First-principles data

RPBE on r²SCAN+rVV10 geometries run on one Mg atom on free-standing pristine monolayer 1H-MoSe2 (remark: not checked against measurements; the saddle is unconfirmed; assumes that the spin changes freely) finished: barrier to pass through the sheet from where it lands = 3.70 eV
r²SCAN+rVV10 run on In on free-standing divacancy graphene (remark: not checked against measurements; a trap on the path costs more to leave; leaving the opening costs more) finished: barrier to pass through the sheet from where it lands = 0.50 eV
rev-vdW-DF2 on r²SCAN+rVV10 geometries run on one Zn atom on free-standing pristine monolayer 1H-WSe2 (remark: not checked against measurements) finished: barrier to pass through the sheet from where it lands = 4.42 eV
HSE06+rVV10 on r²SCAN+rVV10 geometries run on single W adatom on free-standing pristine monolayer h-BN under 2% biaxial tensile strain (remark: not checked against measurements; the top is a crossing of two electronic states; assumes that the spin changes freely) finished: barrier to pass through the sheet from where it lands = 4.33 eV
rev-vdW-DF2 on r²SCAN+rVV10 geometries run on one Mo atom on free-standing pristine monolayer 1H-WSe2, at 2% biaxial tension (remark: not checked against measurements; the top is a crossing of two electronic states; a trap on the path costs more to leave; assumes that the spin changes freely) finished: barrier to pass through the sheet from where it lands = 0.20 eV
RPBE on r²SCAN+rVV10 geometries run on one Sn atom on free-standing monolayer 1H-MoS2 with two neighbouring empty S columns (remark: not checked against measurements) finished: barrier to pass through the sheet from where it lands = 2.96 eV
RPBE on r²SCAN+rVV10 geometries run on one Bi atom on a free-standing 1H-WSe₂ sheet with an O impurity on one Se site of the upper surface (remark: not checked against measurements; assumes that the spin changes freely) finished: barrier to pass through the sheet from where it lands (from above) = 6.47 eV, barrier to pass through the sheet from where it lands (from below) = 6.50 eV
r²SCAN+rVV10 run on one selenium atom on suspended monolayer 1H-WS₂ with a single top-side sulfur vacancy (remark: r2SCAN+rVV10 missed the one such barrier measured; bonds of the sheet break open; the guest pulls one of the sheet's atoms from its place; the atom probably desorbs more easily than it passes) finished: barrier to pass through the sheet from where it lands (from above) = 8.35 eV, barrier to pass through the sheet from where it lands (from below) = 4.49 eV
RPBE on r²SCAN+rVV10 geometries run on Au adatom on freestanding 1T-PtSe₂ (monolayer) with an isolated Pt vacancy (remark: not checked against measurements; a trap on the path costs more to leave; leaving the opening costs more) finished: barrier to pass through the sheet from where it lands (from below) = 1.08 eV
r²SCAN+rVV10 run on Cr adatom on free-standing 1H-MoSe₂ monolayer with a MoSe_6 vacancy, one Mo removed with all six nearest Se (remark: not checked against measurements; the empty opening is metastable; a trap on the path costs more to leave; assumes that the spin changes freely; leaving the opening costs more) finished: barrier to pass through the sheet from where it lands = 0.10 eV
r²SCAN+rVV10 run on one Ga atom on free-standing monolayer h-BN with a four-atom hole (one N and its three neighbours) (remark: not checked against measurements; the atom falls into the opening, which then holds it; leaving the opening costs more) finished: barrier to pass through the sheet from where it lands = 0.00 eV
rev-vdW-DF2 on r²SCAN+rVV10 geometries run on one W atom on free-standing pristine graphene, at 4% biaxial tension (remark: not checked against measurements; assumes that the spin changes freely) finished: barrier to pass through the sheet from where it lands = 3.19 eV